simple cubic Bi (Pm-3m) by LDA → N(E) within ~0.2 eV of E_F 0.533 states/eV per atom, average v_F 17.59 10⁵ m/s, arithmetic mean of the Voigt and Reuss shear moduli 19.93 GPa, isotropic Young's modulus in the Voigt–Reuss–Hill (VRH) scheme 53.59 GPa, C11 148.3 GPa, C12 12.14 GPa; vs measured: Bi (R-3m): shear modulus 12.7 GPa; Bi (rhombohedral, R-3m): Young's modulus 32 GPa